amorphous Al$_2$O$_3$ film surface with an areal OH density of 7.2/nm², reaction O-H* + MoO2Br2 → O-MoO2Br* + HBr at a full inhibitor layer of acetylacetone (enol) (bound by Hacac + OH* → C5H7O2* + H2O; 3.6 per nm²), less one molecule per cell,, 1.11 nm² supercell, gas pressure 10 Pa by transition-state theory on optB88-vdW//r2SCAN+rVV10 (remark: not checked against measurements; an unconfirmed saddle; one patch of a glass that a learned potential made; the slab has a lower form; with estimated vibrations) -> log₁₀ of the net reaction rate per surface site (s⁻¹) at 250 °C, side reactions ignored 4.0, log₁₀ of the net reaction rate per surface site (s⁻¹) at 400 °C, side reactions ignored 3.3, log₁₀ of the net reaction rate per surface site (s⁻¹) at 550 °C, side reactions ignored 2.6
tetragonal (P42/nmc) HfO2 with uncompensated vacancies on 1.56% of the O sites, stress-free, Hf32O63 cell by HSE (remark: not checked against measurements) -> mean optical dielectric constant 4.60
gaseous Nb(OEt)2⁺, triplet, cation of: diethoxoniobium by ωB97X-D3(BJ) -> Hirshfeld partial charge on niobium 0.98 e, Hirshfeld charge on each ethoxo ligand 0.01 e, Hirshfeld spin density on Nb 1.94, Hirshfeld spin population on each ethoxo ligand 0.03
reaction Mo((CH3)3CNH)((CH3)3CN)(NH3)* → Mo((CH3)3CN)2(NH3)* + H* on Mo/N-terminated β-Mo2N(001) by r2SCAN+rVV10//rev-vdW-DF2 (remark: the same calculation in rev-vdW-DF2 missed its lab check; the program warned about an electronic state; the barrier may be too low, as DFT didn't follow the whole path) -> barrier height from the adsorbed reactant to the transition state 1.00 eV
an isolated pair of neutral H and Zr atoms, lowest electronic state found, the interaction energy over the bare nuclei's repulsion by scalar-relativistic r2SCAN (remark: not checked against measurements; r2SCAN's free Zr atom has a configuration that isn't the lowest in CCSD(T)) -> screening function Φ(R = 0.9 Å) 0.0226, screening function Φ(R = 1 Å) 0.0149, screening function Φ(R = 1.1 Å) 0.00898, screening function Φ(R = 1.2 Å) 0.00431, screening function Φ(R = 1.3 Å) 0.000535, screening function Φ(R = 1.4 Å) -0.00243
the gas-phase reaction BaCp2 → BaCp + Cp by a collision-limit estimate on PBE0-D3(BJ) (remark: not checked against measurements) -> upper bound on log10(k∞/s⁻¹) at 200 °C -22.0, upper bound on log10(k∞/s⁻¹) at 300 °C -15.0, upper bound on log10(k∞/s⁻¹) at 400 °C -10.0
amorphous SiO2 with 4.1 OH per nm², reaction [C2H3O2]* + Ru(chd)(CO)3 → [C2H3O2]Ru(chd)(CO)2* + CO (Ru(chd)(CO)3 = tricarbonyl(1,3-cyclohexadiene)ruthenium) at a full inhibitor layer of acetic acid (bound by AcOH + OH* → C2H3O2* + H2O; 3.4 per nm²), 1.45 nm² cell, gas at 10 Pa by transition-state theory on ωB97M-V//r2SCAN+rVV10 (remark: not checked against measurements; from a constrained structure, not a true saddle; one patch of a glass that a learned potential made; the slab has a lower form; with estimated vibrations) -> log10 of the rate constant from the adsorbed state in s⁻¹ at 250 °C -2.3
magnesium oxide [#225], As-for-O substitution (As$_{\mathrm{O}}$), 1 × 10^20 defects per cm^3, each with charge +1 and 2 unpaired electrons, no phonon scattering by free carriers by PBEsol (partly with r2SCAN force constants) + T-matrix and Boltzmann transport (remark: the same calculation in r2SCAN missed its lab check on dopants that give free carriers; the defect's scattering is probably a little low; leaves out scattering by the defect's spin or reorientation) -> k$_L$ (T = 200 K) 46.7 W/(m K), k$_L$ (T = 400 K) 26.8 W/(m K), k$_L$ (T = 600 K) 18.6 W/(m K)